Computed values

When a pair made of substitutional C on the Al site and interstitial O in α-Al2O3 (R-3c) (charge 0, spin 1/2, about C1 symmetry, nucleus: Al with 6 O at 1.80 to 2.02 Å, 1.86 Å from the atom with the most spin) is calculated with r2SCAN on HSE06 geometries (remark: this charge is never the stable one; the isotropic part lacks core polarization), the isotropic hyperfine parameter a for ²⁷Al is -10.6 MHz and the b(²⁷Al) = (A_∥ − A_iso)/2 is 0.67 MHz.
When substitutional Si on the N site in 2H-AlN (charge 0, spin 1/2, about C1 symmetry, nucleus: Al with 3 N at 1.88 to 1.89 Å and 1 Si at 2.25 Å, 2.25 Å from the atom with the most spin) is calculated with PBEsol on HSE06 geometries (remark: the isotropic part lacks core polarization), the isotropic hyperfine parameter a for ²⁷Al is -12.0 MHz and the b(²⁷Al) = (A_∥ − A_iso)/2 is 0.35 MHz.